Calculated properties

Calculations on the Fe + Sb system (two neutral atoms in free space) (lowest electronic state found, spin-unrestricted) with scalar-relativistic MP2 (remark: unlike r2SCAN's) yield a net unpaired electron count at an internuclear distance of 1 Å of 1, a net unpaired electron count at an internuclear distance of 1.3 Å of 1 and a net unpaired electron count at an internuclear distance of 1.8 Å of 5.